Simulation summary

r²SCAN+rVV10 gives a free-standing (101) film of 3 cation layers cut from tetragonal (P42/nmc) ZrO2 (indexed on a 3.6 × 3.6 × 5.2 Å cell, with 4 × (O replaced by 2 F) on each face per 45 Å² cell) (remark: not checked against measurements; it may have no barrier to the lower form; only metastable) an average Bader charge per cation in cation layer 1 from each surface, both sides averaged of 2.74 e and an average Bader charge per cation in cation layer 2 from each surface, both sides averaged of 2.70 e.